Computed values

With HISS, we obtain for In on Si's site next to Pt on Si's site in diamond cubic Si (space group Fd-3m) (net spin 1 μB at charge 0 and 0 μB at charge -1) (remark: such barriers missed their lab check, and real ones can be far lower) an activation barrier for capture of an electron at charge 0, Marcus model of 0.22 eV.